Relaxed structures from a DFT study of these cases:
- a Si dangling bond (backed by three N) with added OH near the interface of Si3N4 on the polar faces of Al0.25Ga0.75N
- a Si dangling bond (backed by three N) near the interface of Si3N4 on the polar faces of Al0.25Ga0.75N

They can include metastable forms and reference structures, such as a clean host or a free molecule. Learned potentials proposed many of the starting structures, and made any amorphous part.

A periodic cell (Al20Ga55H21N146OSi50), relaxed in r2SCAN:
293
Lattice="11.4786 0 0 -0.4415 11.4701 0 -0.3003 -0.2072 23.7841" pbc="T T T"
H 7.271 10.297 0.016
N 10.191 1.201 0.469
N 0.039 6.633 0.536
N 9.171 4.41 0.676
N 6.986 1.977 0.78
N 3.829 2.717 0.83
N 0.747 3.523 0.834
N 6.088 5.01 0.777
N 2.118 8.902 0.838
N 10.556 9.682 0.814
N 4.298 11.084 0.772
N 1.629 0.418 0.937
N 8.294 7.37 0.92
N 3.096 5.806 0.953
N 5.227 8.06 0.967
N 7.463 10.418 1
Ga 8.736 2.498 1.238
Al 0.399 1.68 1.349
Ga 10.131 7.858 1.323
Al 9.242 10.968 1.307
Ga 6.534 0.274 1.418
Ga 3.353 0.897 1.431
Ga 5.684 3.183 1.402
Ga 10.948 4.873 1.395
Ga 7.83 5.571 1.448
Ga 1.788 7.052 1.373
Al 0.832 10.19 1.407
Ga 2.576 4.098 1.456
Al 4.761 6.273 1.451
Ga 3.89 9.34 1.503
Ga 6.978 8.63 1.551
N 8.785 2.515 3.248
N 9.221 10.938 3.226
N 0.352 1.755 3.265
N 10.96 4.846 3.307
N 10.097 7.842 3.285
N 0.854 10.078 3.318
N 6.522 0.204 3.367
N 3.485 0.955 3.378
N 5.657 3.317 3.358
N 2.57 4.054 3.403
N 7.82 5.545 3.37
N 4.819 6.323 3.378
N 1.73 7.114 3.37
N 3.887 9.326 3.428
N 6.946 8.614 3.459
Ga 1.678 0.446 3.914
Ga 10.092 1.241 3.936
Ga 6.993 2.011 3.928
Ga 9.198 4.285 3.948
Al 3.037 5.828 3.92
Ga 10.54 9.649 3.923
Ga 3.897 2.753 3.986
Ga 0.799 3.517 3.962
Al 6.082 5.054 3.974
Ga -0.038 6.61 3.986
Ga 8.328 7.342 3.976
Al 5.209 8.077 4.009
Al 2.129 8.858 3.995
Ga 7.451 10.434 3.967
Ga 4.338 11.146 4.032
N 2.991 5.843 5.848
N 1.687 0.46 5.888
N 10.092 1.226 5.889
N 6.983 1.956 5.899
N 3.889 2.75 5.928
N 0.769 3.543 5.917
N 9.248 4.298 5.898
N 6.102 5.04 5.859
N -0.037 6.557 5.938
N 8.331 7.358 5.912
N 5.185 8.129 5.891
N 2.156 8.852 5.897
N 10.53 9.651 5.876
N 7.417 10.456 5.919
N 4.364 11.13 5.984
Al 6.542 0.213 6.529
Ga 8.757 2.498 6.509
Ga 5.664 3.257 6.531
Ga 2.563 4.051 6.519
Al 10.977 4.801 6.518
Ga 7.869 5.555 6.494
Ga 4.768 6.319 6.513
Al 1.715 7.094 6.488
Ga 10.108 7.873 6.528
Ga 6.971 8.642 6.499
Al 3.887 9.365 6.519
Ga 0.825 10.145 6.546
Ga 9.206 10.915 6.538
Ga 3.447 0.963 6.56
Ga 0.379 1.737 6.554
N 6.531 0.215 8.433
N 10.987 4.789 8.415
N 7.822 5.552 8.43
N 1.72 7.095 8.378
N 6.94 8.624 8.444
N 3.916 9.329 8.409
N 3.416 1 8.523
N 0.412 1.699 8.526
N 8.753 2.501 8.451
N 5.626 3.282 8.489
N 2.605 4.005 8.481
N 4.822 6.314 8.473
N 10.102 7.91 8.47
N 0.841 10.192 8.519
N 9.207 10.914 8.49
Ga 9.194 4.31 9.025
Al 6.102 5.031 9.045
Ga -0.044 6.602 9.022
Ga 8.31 7.359 9.009
Al 5.216 8.089 9.023
Ga 10.082 1.234 9.106
Ga 6.976 1.997 9.088
Al 3.893 2.756 9.098
Ga 0.836 3.516 9.128
Ga 3.015 5.814 9.085
Ga 2.148 8.857 9.107
Ga 7.423 10.407 9.079
Ga 4.303 11.133 9.06
Al 1.713 0.453 9.166
Ga 10.554 9.692 9.185
N 9.188 4.312 10.949
N 6.123 5 10.939
N -0.023 6.641 10.945
N 8.338 7.38 10.918
N 5.205 8.087 10.911
N 3.897 2.764 10.998
N 2.958 5.841 11.032
N 7.426 10.41 11.041
N 4.257 11.049 11.001
N 1.683 0.454 11.093
N 10.063 1.295 11.051
N 7.034 1.98 11.06
N 0.811 3.494 11.129
N 2.173 8.806 11.076
N 10.553 9.754 11.205
Ga 10.961 4.866 11.522
Ga 4.777 6.272 11.548
Ga 6.459 0.166 11.583
Al 8.781 2.578 11.575
Ga 5.665 3.229 11.624
Ga 7.855 5.619 11.577
Ga 10.093 7.9 11.596
Ga 6.978 8.595 11.556
Al 3.922 9.267 11.6
Ga 3.472 0.968 11.706
Al 0.346 1.706 11.651
Al 1.664 7.07 11.67
Ga 2.597 4.057 11.775
Ga 9.125 11.024 11.751
Ga 0.937 10.117 11.863
H 0.222 1.505 13.229
H 3.729 1.128 13.287
N 6.085 0.005 13.415
N 8.936 2.945 13.382
N 10.786 5.202 13.449
N 4.998 6.11 13.446
N 6.972 8.283 13.444
N 8.066 5.77 13.493
N 1.386 7.153 13.542
N 9.985 7.819 13.489
N 4.05 8.694 13.549
N 2.945 4.273 13.649
N 5.568 3.143 13.719
N 9.014 -0.003 13.799
N 1.566 9.834 13.81
H 6.541 3.392 13.937
H -0.024 4.535 13.867
Si 9.14 4.566 13.93
H 4.255 9.629 13.942
Si 8.388 7.415 13.999
Si 5.481 7.619 14.034
Si -0.221 6.842 14.11
Si 4.548 4.655 14.201
H 0.431 2.646 14.286
Si 2.374 8.346 14.307
Si 5.591 1.341 14.436
H 9.313 10.971 14.35
Si 6.948 11.185 14.477
Si 8.829 1.721 14.562
N 0.541 3.385 14.995
N 7.248 1.385 15.137
Si 2.162 3.894 15.108
Si 0.887 10.605 15.105
N 1.516 0.807 15.375
N 10.661 10.649 15.529
N 9.194 4.321 15.598
N 3.361 2.738 15.702
N 5.681 7.655 15.746
N 8.457 7.857 15.707
N 4.648 0.462 15.765
N 10.084 1.836 15.768
N 6.579 10.178 15.78
N 4.701 4.836 15.934
N -0.392 6.794 15.863
Si 10.607 3.457 16.021
N 2.798 8.051 15.996
Si -0.11 0.809 16.133
Si 3.014 1.178 16.14
H 9.035 5.115 16.204
N 1.937 5.253 16.231
Si 7.029 8.59 16.283
Si 9.797 7.586 16.744
Si 4.361 7.932 16.733
N 1.276 10.024 16.747
Si 4.53 3.347 16.831
Si 5.26 10.864 16.77
H 6.415 2.069 16.914
Si 3.43 5.394 17.033
Si 0.491 5.753 16.997
Si -0.375 10.2 17.148
Si 2.501 9.165 17.447
N 4.239 9.574 17.384
N 11.067 4.21 17.462
N 5.69 2.37 17.573
H 6.801 6.049 17.696
N 2.591 1.354 17.79
N 10.29 8.918 17.789
N -0.152 0.316 17.859
N 9.39 6.435 17.938
N 4.038 6.702 17.931
N 6.849 0.122 18.022
N 3.483 4.01 18.045
N 7.081 8.771 17.997
H 2.031 0.619 18.195
N 0.599 6.749 18.434
H 8.755 2.135 18.475
Si 7.922 5.989 18.648
Si 7.368 10.364 18.727
Si 2.662 2.738 18.79
Si 10.06 3.885 18.902
Si 5.914 1.279 18.998
N 9.638 2.205 18.976
N 8.351 4.425 19.189
Si 10.562 6.512 19.219
N 2.106 8.847 19.186
Si 10.357 0.685 19.276
N 8.971 10.672 19.359
Si 10.105 9.297 19.493
Si 4.253 6.256 19.635
Si 6.503 8.127 19.551
N 4.971 -0.052 19.8
N 1.282 3.028 19.814
Si 1.597 7.268 19.789
N 10.921 4.979 19.927
N 3.794 2.318 19.988
N 5.42 4.904 20.001
N 2.553 5.854 20.114
N 7.497 6.867 20.101
N 4.903 7.895 20.124
N 6.391 2.472 20.222
N 9.9 7.771 20.167
N 6.629 9.754 20.163
Si 7.114 4.03 20.288
N 2.137 0.322 20.363
N -0.03 9.891 20.445
Si 1.715 10.066 20.429
Si 1.114 4.653 20.464
Si 3.769 0.752 20.648
Si 4.891 3.377 20.61
Si 4.78 9.753 20.652
Si 1.122 1.6 20.906
N 10.983 0.937 20.995
H -0.391 10.703 20.963
Si 8.698 7.382 21.323
N 0.704 7.37 21.411
H 0.164 8.235 21.37
N 3.139 9.883 21.521
H 5.591 6.745 21.664
Si 7.26 10.104 21.764
N 8.361 0.293 22.005
N 7.35 4.303 22.026
N 0.771 4.832 22.178
N 9.543 6.034 22.214
N 8.216 8.765 22.162
H 7.557 0.836 22.345
N 4.072 0.949 22.326
N 4.522 3.661 22.269
N 5.529 10.158 22.252
Si 9.803 1.26 22.372
N 1.669 2.304 22.389
N 10.109 3.039 22.374
Si -0.164 6.245 22.5
O 5.535 6.34 22.542
Si 8.957 4.406 22.685
Si 5.787 4.746 22.814
Si 4.048 10.833 22.808
Si 3.427 2.423 22.894
Si 0.37 3.353 22.895
H 1.9 8.673 23.602
H 10.201 9.452 23.573
H 7.913 7.301 23.693
H 4.971 7.827 23.73

A periodic cell (Al20Ga55H21N146OSi50), relaxed in HSE06:
293
Lattice="11.4786 0 0 -0.4415 11.4701 0 -0.3003 -0.2072 23.7841" pbc="T T T"
H 7.296 10.294 0.024
N 10.195 1.203 0.474
N 0.038 6.634 0.535
N 9.172 4.411 0.679
N 6.99 1.977 0.805
N 3.831 2.717 0.833
N 0.75 3.524 0.837
N 6.09 5.011 0.78
N 10.559 9.683 0.831
N 4.301 11.08 0.771
N 8.3 7.372 0.929
N 2.118 8.904 0.853
N 1.633 0.418 0.958
N 3.097 5.807 0.981
N 5.231 8.058 0.98
N 7.469 10.416 1.009
Ga 8.74 2.499 1.246
Ga 10.134 7.859 1.335
Al 9.247 10.97 1.322
Ga 6.538 0.27 1.424
Ga 3.36 0.897 1.435
Al 0.402 1.68 1.358
Ga 5.686 3.186 1.407
Ga 10.95 4.874 1.395
Ga 1.786 7.054 1.381
Al 0.834 10.192 1.427
Ga 2.578 4.095 1.464
Ga 7.83 5.573 1.452
Al 4.764 6.271 1.464
Ga 3.893 9.338 1.51
Ga 6.982 8.629 1.563
N 9.224 10.938 3.239
N 0.354 1.757 3.274
N 8.79 2.516 3.255
N 10.961 4.847 3.309
N 10.099 7.841 3.297
N 0.856 10.077 3.334
N 6.524 0.203 3.374
N 3.491 0.955 3.384
N 5.659 3.318 3.364
N 2.571 4.051 3.411
N 7.824 5.545 3.375
N 4.824 6.322 3.39
N 1.729 7.115 3.379
N 3.89 9.326 3.436
N 6.95 8.614 3.47
Ga 1.684 0.448 3.918
Ga 10.095 1.242 3.944
Ga 6.996 2.01 3.931
Al 3.038 5.828 3.922
Ga 10.542 9.647 3.934
Ga 3.9 2.754 3.993
Ga 0.799 3.521 3.967
Ga 9.201 4.286 3.954
Al 6.085 5.053 3.982
Ga -0.037 6.608 3.995
Ga 8.329 7.34 3.985
Al 5.211 8.077 4.018
Al 2.134 8.856 4.005
Ga 7.451 10.435 3.977
Ga 4.341 11.145 4.041
N 1.691 0.46 5.893
N 10.094 1.226 5.897
N 6.986 1.956 5.904
N 3.892 2.749 5.935
N 0.771 3.543 5.923
N 9.25 4.298 5.904
N 6.105 5.039 5.867
N 2.994 5.841 5.852
N -0.036 6.557 5.946
N 8.333 7.358 5.921
N 5.188 8.128 5.899
N 2.159 8.851 5.905
N 10.531 9.65 5.886
N 7.42 10.455 5.928
N 4.365 11.13 5.991
Al 6.545 0.212 6.536
Ga 8.759 2.497 6.515
Ga 5.666 3.256 6.535
Ga 2.565 4.05 6.523
Al 10.979 4.8 6.526
Ga 7.871 5.555 6.501
Ga 4.77 6.318 6.516
Al 1.718 7.092 6.493
Ga 10.11 7.872 6.537
Ga 6.972 8.642 6.506
Al 3.891 9.364 6.525
Ga 0.827 10.146 6.55
Ga 9.208 10.915 6.546
Ga 3.449 0.963 6.566
Ga 0.382 1.736 6.558
N 6.534 0.214 8.44
N 10.988 4.788 8.422
N 7.824 5.55 8.437
N 1.722 7.093 8.383
N 3.919 9.327 8.416
N 3.419 0.999 8.528
N 0.413 1.698 8.53
N 8.754 2.499 8.457
N 5.628 3.281 8.494
N 2.607 4.005 8.484
N 4.823 6.312 8.477
N 10.102 7.909 8.478
N 6.942 8.624 8.452
N 0.842 10.19 8.523
N 9.208 10.913 8.498
Ga 9.195 4.308 9.03
Ga -0.042 6.601 9.026
Ga 8.31 7.357 9.017
Al 5.219 8.087 9.028
Ga 10.084 1.234 9.11
Ga 6.978 1.997 9.093
Al 3.894 2.756 9.103
Ga 0.84 3.513 9.131
Al 6.103 5.03 9.051
Ga 3.018 5.813 9.09
Ga 2.15 8.855 9.109
Ga 7.423 10.406 9.086
Ga 4.307 11.131 9.065
Al 1.714 0.452 9.168
Ga 10.556 9.691 9.192
N 6.124 4.998 10.945
N 8.338 7.378 10.926
N 5.207 8.082 10.917
N 3.898 2.763 11.003
N 9.191 4.311 10.955
N 2.959 5.84 11.037
N -0.023 6.639 10.95
N 7.426 10.408 11.05
N 4.261 11.045 11.006
N 1.683 0.45 11.092
N 10.064 1.293 11.054
N 7.034 1.978 11.064
N 0.815 3.495 11.128
N 2.172 8.805 11.078
N 10.553 9.752 11.211
Ga 10.964 4.863 11.526
Ga 6.461 0.165 11.592
Al 0.349 1.706 11.647
Al 8.783 2.576 11.578
Ga 5.665 3.227 11.627
Ga 7.856 5.617 11.581
Ga 4.777 6.269 11.555
Ga 10.093 7.897 11.602
Ga 6.978 8.593 11.563
Al 3.921 9.262 11.599
Ga 3.473 0.964 11.704
Al 1.663 7.07 11.675
Ga 2.599 4.056 11.779
Ga 9.127 11.025 11.753
Ga 0.937 10.116 11.865
H 0.232 1.505 13.226
H 3.714 1.122 13.289
N 6.09 0.022 13.425
N 8.939 2.944 13.385
N 10.791 5.198 13.454
N 8.071 5.764 13.496
N 5.002 6.1 13.453
N 1.381 7.157 13.547
N 9.981 7.81 13.495
N 6.97 8.272 13.451
N 4.048 8.685 13.552
N 5.565 3.137 13.732
N 2.943 4.275 13.656
N 9.015 0.005 13.81
N 1.565 9.834 13.815
H 6.535 3.391 13.947
H -0.024 4.533 13.877
Si 9.147 4.564 13.929
H 4.256 9.618 13.941
Si 8.386 7.406 14.005
Si 5.479 7.61 14.037
Si -0.225 6.839 14.113
Si 4.543 4.649 14.211
H 0.442 2.646 14.303
Si 2.373 8.349 14.309
H 9.312 10.982 14.361
Si 5.601 1.352 14.451
Si 6.95 11.196 14.488
Si 8.836 1.726 14.569
N 0.548 3.386 15.006
Si 2.166 3.903 15.12
Si 0.893 10.606 15.112
N 7.256 1.391 15.15
N 1.523 0.807 15.384
N 10.669 10.655 15.533
N 9.199 4.317 15.596
N 3.363 2.746 15.708
N 5.68 7.656 15.749
N 8.454 7.854 15.712
N 4.654 0.476 15.771
N 10.095 1.839 15.77
N 6.58 10.182 15.785
N 4.692 4.838 15.943
N -0.397 6.79 15.866
Si 10.612 3.46 16.024
N 2.799 8.054 16.001
Si -0.101 0.811 16.138
Si 3.02 1.185 16.147
H 9.037 5.107 16.203
N 1.932 5.255 16.244
Si 7.026 8.592 16.282
Si 9.796 7.585 16.747
Si 4.362 7.937 16.735
Si 4.525 3.35 16.841
N 1.277 10.025 16.75
Si 5.262 10.87 16.774
H 6.404 2.062 16.921
Si 3.425 5.398 17.041
Si 0.48 5.754 17.003
Si -0.373 10.202 17.151
Si 2.502 9.164 17.445
N 4.237 9.578 17.378
N 11.061 4.217 17.465
N 5.681 2.367 17.578
H 6.801 6.059 17.707
N 2.59 1.365 17.793
N 10.289 8.918 17.787
N -0.15 0.317 17.862
N 9.393 6.435 17.943
N 4.036 6.708 17.935
N 6.838 0.127 18.028
N 7.077 8.776 17.998
N 3.487 4.017 18.058
H 2.03 0.63 18.197
N 0.596 6.753 18.435
H 8.751 2.145 18.509
Si 7.926 5.995 18.655
Si 7.363 10.369 18.727
Si 2.668 2.741 18.799
Si 10.061 3.894 18.905
Si 5.901 1.287 19.003
N 9.648 2.213 18.979
N 8.353 4.431 19.198
Si 10.563 6.519 19.225
N 2.109 8.847 19.183
Si 10.362 0.689 19.279
N 8.97 10.678 19.354
Si 10.103 9.303 19.487
Si 4.252 6.261 19.636
Si 6.503 8.13 19.552
N 4.974 -0.051 19.805
N 1.291 3.036 19.823
Si 1.595 7.269 19.785
N 10.926 4.985 19.931
N 3.803 2.311 19.99
N 5.419 4.909 20.016
N 2.552 5.86 20.114
N 7.497 6.871 20.104
N 4.904 7.9 20.125
N 6.391 2.484 20.221
N 9.895 7.78 20.169
N 6.629 9.757 20.164
Si 7.108 4.046 20.293
N 2.136 0.326 20.36
N -0.027 9.896 20.432
Si 1.718 10.069 20.42
Si 1.117 4.662 20.467
Si 4.894 3.375 20.617
Si 3.768 0.744 20.655
Si 4.784 9.762 20.65
Si 1.126 1.607 20.908
N 10.987 0.94 21
H -0.385 10.706 20.951
Si 8.695 7.385 21.324
H 0.149 8.226 21.347
N 0.693 7.366 21.398
N 3.144 9.898 21.511
H 5.571 6.743 21.673
Si 7.263 10.104 21.763
N 8.371 0.287 22.015
N 7.348 4.311 22.031
N 0.769 4.833 22.181
N 9.541 6.035 22.214
N 8.209 8.762 22.166
N 5.532 10.163 22.247
H 7.566 0.834 22.337
N 4.069 0.949 22.331
N 4.523 3.657 22.273
Si 9.81 1.259 22.38
N 1.671 2.306 22.393
N 10.109 3.038 22.384
Si -0.17 6.243 22.496
O 5.518 6.337 22.547
Si 8.957 4.407 22.689
Si 5.784 4.748 22.815
Si 4.052 10.835 22.807
Si 3.427 2.423 22.896
Si 0.369 3.353 22.898
H 1.892 8.684 23.618
H 10.209 9.459 23.593
H 7.924 7.309 23.704
H 4.978 7.81 23.745
